* ordered Mg0.625Zn0.375 (space group P6_3/mcm, hexagonal), Al(Zn), 1 in 12: HSE06 substitution energy 0.3 eV
* Hf2B3 (space group Cmcm, orthorhombic), Al(B) (site 3 of 3), 1 in 30: r²SCAN substitution energy 2.4 eV
* In3Au3PdSn2 (space group P3m1, trigonal), Sb(Sn) (10-fold site), 1 in 8: HSE06 substitution energy 0.3 eV
* Mn2Zn5Ga (space group Pbam, orthorhombic), Hg(Ga), 1 in 4: BEEF-vdW (remark: doubtful: it includes the strain energy of another functional's geometry) substitution energy 1.4 eV
* rock-salt niobium carbide, Mg(Nb), 1 in 16: LDA (remark: doubtful: it includes the strain energy of another functional's geometry) substitution energy 2.2 eV
* Sc6Se2S3 (space group C2/m, monoclinic), P(S) (site 2 of 2), 1 in 9: r²SCAN substitution energy 0.5 eV
* Hf2Nb2S5Te3 (space group Pm), Bi substituting for Te (site 3 of 3), 1 in 6: rVV10 substitution energy 1.2 eV
* HfSnS4 (space group Imma, orthorhombic), In(Hf), 1 in 4: r²SCAN substitution energy 4.4 eV
* ordered Cs1.5Rb0.5KSb (space group P3m1, trigonal), Ba(K) (site 1 of 2), 1 in 8: r2SCAN+D4 (remark: doubtful: it includes the strain energy of another functional's geometry) substitution energy -0.4 eV
* TiO2-II (space group Pbcn), Ir substituting for Ti, 1 in 8: MACE-MPA-0 (machine-learned potential) substitution energy 7.5 eV
* ordered GeSe0.25Te0.75 (space group Pm, monoclinic), Br(Se), 1 in 4: SevenNet-l3i5 (machine-learned potential) substitution energy 0.1 eV
* TiSnPt2Se8 (space group P-1, triclinic), Sb(Pt), 1 in 4: HSE06 (remark: doubtful: it includes the strain energy of another functional's geometry) substitution energy 1.0 eV
* LaRhP (space group I4_1md, tetragonal), Sb(P), 1 in 10: r²SCAN substitution energy 1.1 eV
* In2Al5P2As5 (space group R3m, rhombohedral), S(As) (site 1 of 5), 1 in 20: GGA-PBEsol substitution energy 0.0 eV
* BaSr2Sc2O6 (space group I4/mmm, tetragonal), Ca(Sr), 1 in 6: optPBE-vdW (remark: doubtful: it includes the strain energy of another functional's geometry) substitution energy 0.2 eV
* La3SnO2 (space group I4/mmm, tetragonal), P(O), 1 in 10: HSE06 substitution energy 4.3 eV
* MgCdSSe (space group Cm), Na substituting for Mg (next to 1 S and 3 Se), 1 in 8: HSE06 (remark: doubtful: it includes the strain energy of another functional's geometry) substitution energy 2.6 eV
* anti-CdI2-type Ti2O (space group P-3m1), F substituting for O, 1 in 9: HSE06 substitution energy 2.3 eV
* Fr2LaAgBr6 (space group Fm-3m, cubic), Se(Br), 1 in 18: GGA-PBEsol substitution energy 2.5 eV
* monoclinic gallium telluride (space group C2/m, monoclinic), Sn(Te) (site 3 of 3), 1 in 18: MACE-MPA-0+D3(BJ) (machine-learned potential) substitution energy 1.3 eV
* K2As3 (space group Fmmm), Ba substituting for K (8-fold site), 1 in 12: HSE06 substitution energy -0.6 eV
* ordered Si0.5Ge0.25Sn0.25 (space group R-3m, rhombohedral), Co(Si) (next to 3 Ge and 1 Sn), 1 in 16: HSE06 (remark: doubtful: it includes the strain energy of another functional's geometry) substitution energy 2.3 eV
* Mn13Si3 (space group Pm-3m, cubic), Mg(Mn) (site 2 of 4), 1 in 26: GGA-PBEsol (remark: doubtful) substitution energy 1.5 eV
* Ca3SiO5 (space group P63mc), F substituting for O (site 3 of 3), 1 in 20: HSE06 substitution energy 2.1 eV
* Ca2Rh3Ni (space group R-3m, rhombohedral), Mn(Ni), 1 in 4: GGA-PBEsol substitution energy 0.3 eV
* germanium disulfide (space group I-42d, tetragonal), I(S), 1 in 20: LDA (remark: doubtful: it includes the strain energy of another functional's geometry) substitution energy 1.0 eV
* SrCaLa2In4 (space group R-3m), Ga substituting for In (14-fold site), 1 in 16: PET-MAD-S 1.6 (machine-learned potential) substitution energy 0.1 eV
* tetragonal double perovskite barium yttrium tantalate, Hf(Y), 1 in 4: optB88-vdW (remark: doubtful: it includes the strain energy of another functional's geometry) substitution energy 0.9 eV
* MgTiTa (space group P4/nmm), W substituting for Ta, 1 in 8: HSE06 substitution energy -0.2 eV
* trititanium aluminide (space group P6_3/mmc, hexagonal), Ge(Ti), 1 in 18: rev-vdW-DF2 (remark: doubtful: it includes the strain energy of another functional's geometry) substitution energy -0.4 eV
* ScZrRh2 (space group Fm-3m, cubic), In(Zr), 1 in 8: GGA-PBEsol substitution energy 0.2 eV
* AuSbS2 (space group P-1, triclinic), Cd(Sb), 1 in 8: GGA-PBEsol substitution energy 0.3 eV